DFT results

C$_{11}$H$_{12}$Cl$_2$ (#2); r2SCAN+rVV10; stiffness coefficient c$_{44}$ 6.5 GPa; stiffness coefficient c$_{55}$ 4.7 GPa; stiffness coefficient c$_{66}$ 7.0 GPa; stiffness coefficient c$_{14}$ -1.0 GPa; stiffness coefficient c$_{15}$ 0.9 GPa; stiffness coefficient c$_{16}$ -1.8 GPa
LaDy3S6 (P21/m); DFT-HSE06 (remark: 4f levels left out); calculated smallest direct band-gap energy E$_g$,dir 1.83 eV
TbPS (#62); DFT-r2SCAN; average Bader volume per Tb atom 15.5 Å³; average Bader volume per P atom 20.8 Å³; average Bader volume per S atom 24.1 Å³
titanium tantalum boride (TiTa$_2$B$_2$) (#127); DFT-r2SCAN; magnitude of C$_Q$(Ta) 629 MHz; highest-frequency Ta NQR line 129 MHz; electric field gradient V$_{zz}$ at B 0.14 ×10²¹ V/m²; EFG asymmetry parameter η at the B site 0.22; magnitude of C$_Q$(B) 0.133 MHz; highest-frequency B NQR line 0.067 MHz
indium telluride (In$_3$Te) (#194); r2SCAN+rVV10; first-neighbor distance r(In–In) 3.32 Å; first-neighbor distance r(In–Te) 3.32 Å
Na2Mo2O7 (P-1); DFT-r2SCAN; valence-band separation E$_{v1}$ − E$_{v2}$ 0.00 eV
europium indium phosphide (Eu$_3$In$_2$P$_4$) (#58); r2SCAN+rVV10; electron occupation of the 5d subshell per europium atom 1.6; electron occupation of the 4f subshell per europium atom 6.9; centroid of the occupied Eu 4f PDOS (E$_F$ = 0) -0.42 eV; electron occupation of the 5s subshell per indium atom 0.9; centroid of the occupied In 5s PDOS (E$_F$ = 0) -7.26 eV; electron occupation of the 5p subshell per indium atom 1.7
Mn-Fe-Ir compound Mn$_6$FeIr (#123); DFT-r2SCAN; reflectivity at 450 nm 55 %; reflectivity at 550 nm 58 %; reflectivity at 633 nm 59 %; reflectivity at 650 nm 59 %
Ca$_6$PoSe$_5$ (#12); r2SCAN+rVV10; density-of-states mass of conduction electrons 1.0 m_0; electron effective density of states (Nc) at 300 K 2.5e+19 cm^-3; energy separation to the next conduction band 0.60 eV; effective mass of holes 0.67 m_0; hole density-of-states effective mass 0.72 m_0; VB effective density of states at 300 K 1.5e+19 cm^-3
Mg3Ru2 (P4132); DFT-r2SCAN; interband imaginary permittivity ε″ at 0.5 eV 52; interband imaginary permittivity ε″ at 0.75 eV 39; interband imaginary permittivity ε″ at 1 eV 34; interband imaginary permittivity ε″ at 1.25 eV 31; interband imaginary permittivity ε″ at 1.5 eV 29; interband imaginary permittivity ε″ at 2 eV 28
YSc6Te8 (Fm-3m); r2SCAN+rVV10; calculated bandgap 0.00 eV
barium erbium cobalt oxide (BaEr$_2$CoO$_5$) (#71); r2SCAN+U; stiffness coefficient c$_{44}$ 52.1 GPa; stiffness coefficient c$_{55}$ 102 GPa; stiffness coefficient c$_{66}$ 46.0 GPa